First-principles data

With vdW-DF3-opt2, we obtain for the (010) surface of C1 Li1 N1 S1 (Pnma) (5.4 Å slab) (remark: doubtful: the cells may differ in a second way, such as a distortion that only some of them made, so their differences needn't come from the stated change) a conduction band minimum below the vacuum level of 2.83 eV.
Calculations on a Ge_Sb center in As2 Cu1 Sb1 (I-42d) (1 out of 8) with r²SCAN yield a cell length a of 5.728 Å, a cell length c of 11.59 Å, an average of the 4 shortest interatomic distances from the doping site of 2.480 Å and a per-atom volume change ΔV/V0 of -1.809 %.
With GGA-PBEsol, we obtain for La2Cu2Ga (P4/mbm) a lowest optical phonon frequency at Γ (imaginary shown as negative) of 52.16 1/cm.
Calculations on the (010) surface of Ag2 Ba1 Te2 (Pnma) (4.6 Å slab) with mBEEF yield a conduction band minimum below the vacuum level of 3.06 eV.
With r²SCAN+rVV10, we obtain for a neutral Vac_Al center (12-fold site) in Al3 Co1 (P-3m1) (supercell of 36 atoms) a D(E) averaged from about 0.4 eV below to about 0.4 eV above EF of 0.494 states/eV per atom, a spin polarization P close to the Fermi level of -27.59 % and a largest on-site spin moment of 1.080 μB.
Calculations on ZrSn2S6 (P-31m) with HSE06+D3(BJ) yield a theoretical maximum bandgap in the neighbourhood of the Fermi energy of 1.413 eV and a theoretical HOMO-LUMO gap of 1.413 eV.
With PET-OMat-S (machine-learned potential), we obtain for Mg substituting for Ti in TiS2 (P-3m1) (1 in 9) (remark: doubtful: it includes the strain energy of another functional's geometry) a substitution energy of 2.68 eV.
With GGA-PBEsol, we obtain for Ag3 Cu3 Ru2 (C2/m) a theoretical band gap Eg of 0.00 eV.
With GGA-PBEsol, we obtain for a neutral Vac_Hf center (12-fold site) in Al2 Hf6 Pt1 (P-62m) (supercell of 27 atoms) a D(E) averaged from about 0.4 eV below to about 0.4 eV above EF of 0.899 states/eV per atom.
Calculations on a neutral Hf_i center in Bi2 Hf3 Pd4 Sb2 (Fmm2) (33-atom cell, chemical potentials of the pure elements) with PET-MAD-S 1.6 (machine-learned potential) yield an E_form of -0.19 eV.
Calculations on the (010) surface of Fe5PtPdNi3 (Amm2) (3.6 Å film) with GGA-PBEsol yield a surface energy of 2.50 J/m2.
With AM05, we obtain for a neutral Vac_O center (4-fold site) in La1 O6 Sr1 Ti2 (I-42m) (supercell of 40 atoms) a D(E) averaged from about 0.4 eV below to about 0.4 eV above EF of 0.320 states/eV per atom.
With GGA-PBEsol, we obtain for a Ti_Nb center in C3 Mo2 Nb1 W3 (P3m1) (1 out of 4) a substitution energy of -0.64 eV.
Calculations on the (100) surface of Sb3 Sc2 Y1 (I4/mmm) (6.3 Å slab) with HSE (remark: doubtful) yield a D(E) averaged from about 0.2 eV below to about 0.2 eV above EF of 0.282 states/eV per atom.
With MS2, we obtain for Mg1 Pb1 S1 Se1 (P-6m2) (remark: doubtful) an effective mass of electrons of 0.71 m_0.
With MS-B86bl, we obtain for a neutral Al vacancy in Ti9InAl2 (P4/mmm) (24-atom cell) a D(E) averaged from about 0.4 eV below to about 0.4 eV above EF of 1.290 states/eV per atom.